With PET-OMat-S (machine-learned potential), we obtain for Fe7Pt2Co5 (P4/mmm) an average volume per atom of 12 Å³ per atom.

Calculations on SbAlP2 (P-4m2, No. 115) (at 2 GPa) with r2SCAN yield a D(E) averaged from about 0.2 eV below to about 0.2 eV above EF of 0.352 states/eV per atom and a mean carrier speed at the Fermi energy of 5.421 10⁵ m/s.

With HSE06, we obtain for Ge2SiC (R3m, No. 160) an average volume per atom of 16 Å³ per atom.

Calculations on Fe2La2O3S2 (I4/mmm, No. 139) (no spin) with PBEsol yield a D(E) averaged from about 0.2 eV below to about 0.2 eV above EF of 1.074 states/eV per atom.

Calculations on CoSnF6 (I4/m) (spins alternating (101) planes) with HISS (remark: doubtful: the cells may differ in a second way, such as a distortion that only some of them made, so their differences needn't come from the stated change) yield a calculated band gap Eg of 5.2 eV.

With TASK, we obtain for SeOH2 (Pca2_1, No. 29) a hole effective mass (harmonic mean over directions) of 1.858 m_0.

With SevenNet-0 (machine-learned potential), we obtain for La2CaO4 (Fd-3m, No. 227) a polycrystalline shear modulus in the Voigt-Reuss-Hill approximation of 32.96 GPa, a VRH-averaged elastic modulus E of 88.36 GPa, a C11 of 130.3 GPa, a C12 of 73.15 GPa, a C44 of 36.24 GPa and an isotropic Poisson ratio (VRH) of 0.340.

With PBEsol, we obtain for W5Mn3 (I4/mmm) (remark: doubtful) a C13 of 224.7 GPa, a C33 of 442.7 GPa, a C44 of 120.8 GPa, a highest spin magnetic moment among all atomic sites of 0.805 μ_B, an isotropic Poisson ratio (VRH) of 0.334 and a longitudinal sound velocity vl (polycrystalline) of 5.218 km s⁻¹.

With rVV10, we obtain for C3H3N7O3 (P-1, No. 2) (-0.8% biaxial strain in the (100) plane) a calculated band gap Eg of 2.8 eV.

Calculations on Ga2InZnBa (Imm2, No. 44) with PET-OMAD-S (machine-learned potential) yield a K0 of 47 GPa.

With r2SCAN, we obtain for TiZr4YGe4 (P4/m, No. 83) an average volume per atom of 20 Å³ per atom.

With OFR2, we obtain for TiRuNi3Co3 (Amm2) (remark: doubtful: it includes the strain energy of another functional's geometry) an enthalpy of formation of 0.0 eV/atom.

Calculations on LaY2Co2B2N3 (I4/mmm) with HSE06 yield a calculated band gap Eg of 0.0 eV.

Calculations on Zr4Sr4O11 (Amm2, No. 38) with PBEsol (remark: doubtful: the gap is so narrow that the bands may be crossed or inverted) yield a calculated band gap Eg of 0.1 eV.

Calculations on Al2CuAgSe4 (Pmm2, No. 25) with r2SCAN yield a total energy with respect to the I-42m-ordered phase of -1.180 meV atom⁻¹.

With HSE06, we obtain for AlIn4N3As2 (Cm, No. 8) an enthalpy of formation of -0.1 eV/atom.